Calculated properties

formula; case; theory; remark; energy of the molecule beside the bond before it reacts (relative to the free gas and the empty glass) [eV]
porous organosilicate glass (SiCOH) with two methyl groups to three Si (modelled as Si27C18O45H54); reaction Si-CH3 + H2O → Si-OH + CH4 of one molecule with one Si-CH3 bond, at one 1.84 Å bond picked for a low product, with the attacked Si bonded to 3 O and 1 C, and the leaving C to 3 H and 1 Si at angles of 110°, 111° and 111° to the bond; rev-vdW-DF2 on r²SCAN+rVV10 geometries; "not checked against measurements; the glass is a bond-switching model"; -0.09
a-SiN:H with 20 at.% H (Si44N62H26 model); reaction Si-H + HBr → Si-Br + H2 of one molecule with one Si-H bond, at one 1.48 Å bond picked for a low transition state, with the attacked Si bonded to H at 1.48, N at 1.74, N at 1.75 and N at 1.78 Å, and the leaving H to 1 Si; PBE0-D3(BJ) on r²SCAN+rVV10 geometries; "not checked against measurements; the glass is a bond-switching model"; -0.79
a-SiOCN containing 11 at.% H (Si40O40N18C10H14 cell); reaction Si-C + HF → Si-F + H-C of one molecule with one Si-C bond, at one 1.98 Å bond picked for a low product, with the attacked Si bonded to 3 O and 1 C, and the leaving C to 2 H and 2 Si at angles of 101°, 102° and 140° to the bond; PBE0-D3(BJ) on r²SCAN+rVV10 geometries; "not checked against measurements; the glass is a bond-switching model"; -0.48
amorphous Zn2SiO4; reaction Zn-O + H2O → Zn-OH + H-O of one molecule with one Zn-O bond, at one 1.9 Å bond picked as typical, with the attacked Zn bonded to 4 O, and the leaving O to 1 Si and 2 Zn at angles of 113° and 119° to the bond; rev-vdW-DF2 on r²SCAN+rVV10 geometries; "not checked against measurements; a learned potential made the glass; other bonds change too; the search is unsure in glasses with a metal; includes a lasting rearrangement of the glass"; -0.09
Si36N22C28H54 model of a-SiCN:H at 39 at% H; reaction Si-N + HF → Si-F + H-N of one molecule with one Si-N bond, at one 1.76 Å bond picked for a low transition state, with the attacked Si bonded to 1 H, 1 N and 2 C, and the leaving N to 3 Si at angles of 106° and 117° to the bond; r²SCAN on r²SCAN+rVV10 geometries; "not checked against measurements; the glass is a bond-switching model"; -0.36
silicon-rich hydrogenated amorphous silicon nitride (SiN:H) with 13% H (modelled as Si52N56H16); reaction Si-N + NH3 → Si-NH2 + H-N of one molecule with one Si-N bond, at one 1.78 Å bond picked as typical, with the attacked Si bonded to 3 N and 1 Si, and the leaving N to 3 Si at angles of 116° and 122° to the bond; rev-vdW-DF2 on r²SCAN+rVV10 geometries; "not checked against measurements; the glass is a bond-switching model"; -0.56
amorphous HfO2; reaction Hf-O + H2 → Hf-H + H-O of one molecule with one Hf-O bond, at one 2.2 Å bond picked as typical, with the attacked Hf bonded to 8 O, and the leaving O to 3 Hf at angles of 103° and 144° to the bond; rev-vdW-DF2 on r²SCAN+rVV10 geometries; "not checked against measurements; a learned potential made the glass; the search is unsure in glasses with a metal"; 0.44
borosilicate glass with four B to 15 Si (modelled as Si30B8O72); reaction Si-O + HF → Si-F + H-O of one molecule with one Si-O bond, at one 1.61 Å bond picked as typical, with the attacked Si bonded to 4 O, and the leaving O to 2 Si at an angle of 148° to the bond; rev-vdW-DF2 on r²SCAN+rVV10 geometries; "not checked against measurements; the glass is a bond-switching model"; -0.39
glassy SiO2; reaction Si-O + H2 → Si-H + H-O of one molecule with one Si-O bond, at one 1.64 Å bond picked for a low product, with the attacked Si bonded to 4 O, and the leaving O to 2 Si at an angle of 157° to the bond; rev-vdW-DF2 on r²SCAN+rVV10 geometries; "not checked against measurements; a learned potential made the glass"; 0.15
glassy HfAl2O5; reaction Hf-O + H2O → Hf-OH + H-O of one molecule with one Hf-O bond, at one 2.07 Å bond picked for a low transition state, with the attacked Hf bonded to 7 O, and the leaving O to 2 Al and 1 Hf at angles of 103° and 104° to the bond; r²SCAN+rVV10; "not checked against measurements; a learned potential made the glass; other bonds change too; the search is unsure in glasses with a metal; includes a lasting rearrangement of the glass"; -0.43
amorphous Si40C44H60 (SiC:H, [H] = 42 at.%); reaction Si-Si + H2 → Si-H + H-Si of one molecule with one Si-Si bond, at one 2.4 Å bond picked for a low transition state, with the attacked Si bonded to 3 C and 1 Si, and the leaving Si to 3 C and 1 Si at angles of 96°, 101° and 118° to the bond; r²SCAN+rVV10; "not checked against measurements; the glass is a bond-switching model"; -0.11
glassy CaMgSi2O6; reaction Ca-O + H2O → Ca-OH + H-O of one molecule with one Ca-O bond, at one 2.36 Å bond picked as typical, with the attacked Ca bonded to 6 O, and the leaving O to 1 Si, 1 Mg and 1 Ca at angles of 104° and 129° to the bond; r²SCAN on r²SCAN+rVV10 geometries; "not checked against measurements; a learned potential made the glass; other bonds change too; the search is unsure in glasses with a metal"; -0.83
glassy Hf2Si2O5N2; reaction Hf-O + H2O → Hf-OH + H-O of one molecule with one Hf-O bond, at one 2.21 Å bond picked for a low transition state, with the attacked Hf bonded to 6 O, and the leaving O to 3 Hf at angles of 99° and 137° to the bond; PBE0-D3(BJ) on r²SCAN+rVV10 geometries; "not checked against measurements; a learned potential made the glass; other bonds change too; the search is unsure in glasses with a metal"; -1.67
glassy Si4O5N2; reaction Si-O + H2O → Si-OH + H-O of one molecule with one Si-O bond, at one 1.67 Å bond picked for a low product, with the attacked Si bonded to 3 O and 1 N, and the leaving O to 2 Si at an angle of 91° to the bond; r²SCAN on r²SCAN+rVV10 geometries; "not checked against measurements; a learned potential made the glass"; -0.48
amorphous carbon hydrogenated to 36 at.% H (model composition C96H54); reaction C=C + H2O → C(OH)-CH of one molecule with one C=C bond, at one 1.34 Å bond picked as typical, with the attacked C bonded to 1 H and 2 C, and the double bond's other C to 3 C at angles of 117° and 126° to the bond; rev-vdW-DF2 on r²SCAN+rVV10 geometries; "not checked against measurements; the glass is a bond-switching model"; 0.41
amorphous GeO2; reaction Ge-O + H2 → Ge-H + H-O of one molecule with one Ge-O bond, at one 1.77 Å bond picked for a low transition state and for a low product, with the attacked Ge bonded to 4 O, and the leaving O to 2 Ge at an angle of 114° to the bond; r²SCAN+rVV10; "not checked against measurements; a learned potential made the glass"; 0.17